Calculated properties

We ran RPBE on a neutral native C interstitial in aluminum hafnium zirconium carbide (Al4HfZrC5) (space group R3m) (33-atom supercell) and found that its mean density of states in a window of roughly ±0.4 eV centred on EF is 0.121 states/eV per atom.
We ran DFT (LDA) on titanium molybdenum telluride (TiMo3Te8) (space group Pm) and found that its mean density of states in a window of roughly ±0.4 eV centred on EF is 0.494 states/eV per atom.
We ran DFT-r2SCAN on a Sr dopant on a La site (6-fold site) in La-Ag-Sn compound La3Ag4Sn4 (space group C2/m) (1 out of 9) and found that its mean density of states in a window of roughly ±0.4 eV centred on EF is 0.279 states/eV per atom.
We ran DFT-PBE on a neutral vacancy on the Si sublattice (site 4 of 5) in Si5C (space group C2/m) (24-atom supercell) and found that its mean density of states in a window of roughly ±0.4 eV centred on EF is 0.197 states/eV per atom.
We ran r²SCAN+D3(BJ)-ATM on a neutral vacancy on the N sublattice (next to 5 Hf and 1 Ti) in ordered Hf0.4Ti0.6N (space group I4/mmm) (50-atom supercell) and found that its mean density of states in a window of roughly ±0.4 eV centred on EF is 0.392 states/eV per atom.
We ran PBE+D3(BJ) on TaW3S4Se4 (space group P3m1) and found that its mean density of states in a window of roughly ±0.4 eV centred on EF is 0.184 states/eV per atom.
We ran DFT-r2SCAN on the Ti-Nb-Ru compound Ti5NbRu6 (space group I4/mmm) and found that its mean density of states in a window of roughly ±0.4 eV centred on EF is 0.424 states/eV per atom.
We ran DFT-PBEsol on a neutral Rh-on-Ni antisite in rhodium nickel arsenide (RhNiAs) (space group P4/nmm) (24-atom supercell) (remark: doubtful) and found that its mean density of states in a window of roughly ±0.4 eV centred on EF is 0.299 states/eV per atom.
When a Bi dopant on a Sn site (next to 4 Ge) in ordered Sn0.25Ge0.625Si0.125 (space group R3m) (doped with 12.5% bismuth) is calculated with DFT-PBE, the mean density of states in a window of roughly ±0.4 eV centred on EF is 0.135 states/eV per atom.
We ran DFT-r2SCAN on the neutral H interstitial in scandium chloride (Sc7Cl10) (space group C2/m) (51-atom supercell) and found that its mean density of states in a window of roughly ±0.4 eV centred on EF is 0.444 states/eV per atom.
When a Ta dopant on a Ti site in titanium ruthenium oxide (TiRuO4) (space group Cmmm) (1 out of 4) is calculated with DFT-r2SCAN, the mean density of states in a window of roughly ±0.4 eV centred on EF is 0.347 states/eV per atom, the spin polarization near EF is -79.04 %, the total spin moment per cell is 6.975 Bohr magnetons and the maximum site-projected spin moment is 1.052 Bohr magnetons.
When a neutral vacancy on the N sublattice (site 2 of 2) in Ti2HfCN2 (space group Imm2) (30-atom supercell) is calculated with DFT-r2SCAN, the mean density of states in a window of roughly ±0.4 eV centred on EF is 0.340 states/eV per atom.
When a Ga dopant on a Pb site in PbSiGe2 (space group R3m) (doped with 14.3% gallium) is calculated with DFT-PBE, the mean density of states in a window of roughly ±0.4 eV centred on EF is 0.167 states/eV per atom.
When a neutral vacancy on the Te sublattice in Hf3S2Se3Te (space group P3m1) (36-atom supercell) is calculated with rev-vdW-DF2 (remark: doubtful), the mean density of states in a window of roughly ±0.4 eV centred on EF is 0.251 states/eV per atom.
We ran DFT (LDA) on Si substituting for Ge in diamond-cubic Ge (space group Fd-3m) (1 in 32) and found that its mean density of states in a window of roughly ±0.4 eV centred on EF is 0.026 states/eV per atom.
When the Sr-Ir compound SrIr2 (space group Fd-3m) is calculated with DFT-r2SCAN, the mean density of states in a window of roughly ±0.4 eV centred on EF is 0.888 states/eV per atom.